Computed values

## substrate-free HfO2 film with a thickness of 4 cation layers, cut parallel to the (010) plane of the polar Pca21 crystal, P ∥ c, 2 × (O → 2 F) per face, 26 Å² cell
r2SCAN+rVV10 results
remark: not checked against measurements; it may have no barrier to the lower form; only metastable
polar displacement in the film's middle as a share of the bulk's (along the bulk's direction): 117 %
polar displacement of the cations relative to the anions in the film's middle (in-plane magnitude): 0.337 Å
polar displacement of the cations relative to the anions in the film's middle (out-of-plane magnitude): 0.030 Å

## substrate-free Hf0.5Zr0.5O2 film with a thickness of 5 cation layers, cut parallel to the (111) plane of the polar Pca21 crystal, polar axis [001], Hf planes alternating with Zr planes, NH-for-O substitution at a coverage of 2 per 45 Å² on each surface
r2SCAN+rVV10 results
remark: not checked against measurements
polar displacement in the film's middle as a share of the bulk's (along the bulk's direction): 76 %
polar displacement of the cations relative to the anions in the film's middle (in-plane magnitude): 0.220 Å
polar displacement of the cations relative to the anions in the film's middle (toward the positive face): 0.061 Å

## substrate-free ZrO2 film with a thickness of 8 cation layers, cut parallel to the (110) plane of the polar Pca21 crystal, polar axis ∥ c, adsorbate-free
r2SCAN+rVV10 results
remark: not checked against measurements
polar displacement in the film's middle as a share of the bulk's (along the bulk's direction): 96 %
polar displacement of the cations relative to the anions in the film's middle (in-plane magnitude): 0.278 Å
polar displacement of the cations relative to the anions in the film's middle (out-of-plane magnitude): 0.000 Å